Calculated properties

At the r²SCAN level, trigonal ZnPtSbO6 (P-31c) shows a magnetisation of 0.11 T and a spin polarisation at Fermi level of -75 %.
According to r²SCAN + spin-orbit coupling, rhombohedral Zr3MnFe8 (R3m) has a magnetic anisotropy constant of -0.097 MJ/m³, a magnetic anisotropy energy of -0.012 meV per magnetic atom and a spin magnetisation of 1.28 T.
According to r²SCAN, cubic Y2MgAg (Fm-3m) has a volume of 26 Å³ per atom.
According to r²SCAN, Zr4SbAs2P (P-6m2) has a field gradient Vzz (Sb) of -3.10 ×10²¹ V/m², a field gradient's asymmetry (Sb) of 0.00, a quadrupole coupling size (Sb) of 40.7 MHz, a highest NQR line (Sb) of 12.2 MHz, a field gradient Vzz (As) of 2.09 ×10²¹ V/m² and a field gradient's asymmetry (As) of 0.00.